Calculated properties

diffusion of the pair of substitutional Si and a vacancy on Ta sites along the (10-12) twin boundary in WC-type TaN by RPBE (remark: not checked against measurements; not relaxed in its magnetic state) → ΔE_seg (reference: same defect in bulk TaN, negative = segregation favored) -1.30 eV